Computed values

According to r²SCAN, Ca2O4Si (P21/c, No. 14) (at T = 600 K) has a median mean free path (MFP) of heat-conducting phonons of 10 nm, a median velocity of the phonons responsible for heat conduction of 3.5 km s⁻¹ and a median relaxation time of heat-carrying phonons of 2.4 ps. According to r²SCAN, O4RuSb (P21/c, No. 14) (at T = 300 K) has a median mean free path (MFP) of heat-conducting phonons of 100 nm, a median velocity of the phonons responsible for heat conduction of 3.9 km s⁻¹ and a median relaxation time of heat-carrying phonons of 24 ps. At the r²SCAN level, NaCl-type SSc (at T = 300 K) shows a median mean free path (MFP) of heat-conducting phonons of 320 nm, a median velocity of the phonons responsible for heat conduction of 4.1 km s⁻¹ and a median relaxation time of heat-carrying phonons of 75 ps. According to r²SCAN, ErS2 (P21/c, No. 14) (at T = 600 K) has a median mean free path (MFP) of heat-conducting phonons of 8.9 nm, a median velocity of the phonons responsible for heat conduction of 2.3 km s⁻¹ and a median relaxation time of heat-carrying phonons of 3.7 ps. At the r²SCAN level, Ag2O11Ta4 (R-3c, No. 167) (at T = 300 K) shows a median mean free path (MFP) of heat-conducting phonons of 1.6 nm, a median velocity of the phonons responsible for heat conduction of 2.1 km s⁻¹ and a median relaxation time of heat-carrying phonons of 0.83 ps. At the r²SCAN level, α-O2Pb (at T = 600 K) shows a median mean free path (MFP) of heat-conducting phonons of 18 nm, a median velocity of the phonons responsible for heat conduction of 2.1 km s⁻¹ and a median relaxation time of heat-carrying phonons of 7.8 ps. According to r²SCAN, O2SeSm2 (P-3m1, No. 164) (at T = 600 K) has a median mean free path (MFP) of heat-conducting phonons of 21 nm, a median velocity of the phonons responsible for heat conduction of 2.4 km s⁻¹ and a median relaxation time of heat-carrying phonons of 9.0 ps. According to r²SCAN, columbite-type MgV2O6 (Pbcn) (at 300 K) has a median mean free path (MFP) of heat-conducting phonons of 18 nm, a median velocity of the phonons responsible for heat conduction of 3.8 km s⁻¹ and a median relaxation time of heat-carrying phonons of 4.2 ps. At the r²SCAN+rVV10 level, Ag5Ba2Se6Y (C2/m, No. 12) (at T = 300 K) shows a median mean free path (MFP) of heat-conducting phonons of 8.0 nm, a median velocity of the phonons responsible for heat conduction of 1.5 km s⁻¹ and a median relaxation time of heat-carrying phonons of 4.8 ps. According to r²SCAN, Cu3Nb2O8 (P-1, No. 2) (at T = 300 K) has a median mean free path (MFP) of heat-conducting phonons of 14 nm, a median velocity of the phonons responsible for heat conduction of 2.6 km s⁻¹ and a median relaxation time of heat-carrying phonons of 4.7 ps. At the r²SCAN+rVV10 level, CsCu3S2 (P-3m1, No. 164) (at T = 300 K) shows a median mean free path (MFP) of heat-conducting phonons of 9.1 nm, a median velocity of the phonons responsible for heat conduction of 2.0 km s⁻¹ and a median relaxation time of heat-carrying phonons of 4.5 ps. At the r²SCAN level, Ba2O2RuSe2 (C2/m, No. 12) (at T = 300 K) shows a median mean free path (MFP) of heat-conducting phonons of 24 nm, a median velocity of the phonons responsible for heat conduction of 2.0 km s⁻¹ and a median relaxation time of heat-carrying phonons of 12 ps.